Simulation summary

Na₂Mg₂Al(PO₄)₃ (C2) by DFT (r2SCAN) → bulk modulus 36 GPa
InAsS (Pnma) by r²SCAN+rVV10 → bulk modulus 34 GPa
Cd₃SiAs₆ (Pnn2) by r²SCAN+rVV10 → bulk modulus 53 GPa
CdZnAs₄ (Pc) by DFT (r2SCAN) → bulk modulus 55 GPa
ScAlO3 (P63cm) by DFT (r2SCAN) → bulk modulus 204 GPa; vs experimental value: ScAlO3 (orthorhombic perovskite, Pnma): bulk modulus 218 GPa (298 K)
BaOsIrP2 (I-4m2) by DFT (r2SCAN) → bulk modulus 109 GPa
Rb₂YScS₄ (R-3m) by DFT (r2SCAN) → bulk modulus 49 GPa
ScAlN2 (P3m1) by DFT (r2SCAN) → bulk modulus 186 GPa
Ge₂Mo₂N₅ (P6₃/mmc) by DFT (r2SCAN) → bulk modulus 110 GPa
Pd3AuBi8 (R-3) by r²SCAN+rVV10 → bulk modulus 81 GPa
CsRbSnBrCl₅ (Imm2) by DFT (r2SCAN) → bulk modulus 13 GPa
Ta6O (C2/m) by DFT (r2SCAN) → bulk modulus 231 GPa